Simulation summary

Compound, Space group, Case, Functional, Remark, Result
LaCu2F6, C2/m, -, DFT (PBEsol), -, average volume per atom 14.7 Å^3/atom
Cu3Nb2O8, P-1, "Ca_Cu (site 1 of 2), 1 in 6", PBEsol0, not the ground state, calculated energy gap between occupied and unoccupied states 3.612 eV; M_tot per cell 5 μ_B; maximum atom-resolved spin moment 0.763 μ_B
monoclinic AlNbO4, C2/m, "Se substituting for Al, 1 in 6", mTASK, -, M_tot per cell 0.999 μ_B; maximum atom-resolved spin moment 0.406 μ_B
zirconium(IV) sulfide (ZrS2), P2_1/m, "(100) facet, 19.2 Å film", MACE-MPA-0 (machine-learned potential), -, E_surf 0.09 J/m^2
Ti4Fe3Ni, Pmmm, "Ta_Ti (next to 8 Fe), 1 in 16", r2SCAN meta-GGA, -, substitutional energy 0.55 eV
(11-20)-oriented ScHfN surface, P3m1, 6.4 Å film, r2SCAN meta-GGA, -, calculated electronic band gap 0.00 eV
Nb2FeB2, P4/mbm, "neutral Fe_Nb, 30-atom cell", DFT (PBEsol), -, density of states within about 0.4 eV of the Fermi energy 0.540 states/eV per atom; spin polarisation in the vicinity of the Fermi level 17.35 %; M_tot per cell 12.05 μ_B; maximum atom-resolved spin moment 2.086 μ_B
In2GaAl3N6, R3, "neutral In vacancy (site 1 of 2), 48-atom cell, from the pure elements", SevenNet-0 (machine-learned potential), -, formation energy 5.28 eV